Simulation summary

Compound, Symmetry, Method, Remark, Calculated optical absorption onset relative to Eg [eV], Direct optical absorption onset E_onset at 10 μm⁻¹ [eV], Direct absorption coefficient at 589 nm [per μm], "Ideal solar cell efficiency η (thickness L = 0.5 μm, direct absorption) [%]"
CaF6W, R-3, r2SCAN+U shifted to the HSE06 gap, -, 0.15, 6.38, 0.00, 1.4
AuCl4Cu, C2/c, r2SCAN+rVV10 shifted to the HSE06 gap, -, 0.03, 1.59, 48, 30.7
Ag2PRb4Sb, Amm2, r2SCAN+rVV10 shifted to the HSE06 gap, -, 0.50, 2.52, 0.46, 16.6
Dy2O2Te, I4/mmm, r2SCAN shifted to the HSE06 gap, 4f levels left out, 1.28, 3.17, 0.00, 2.5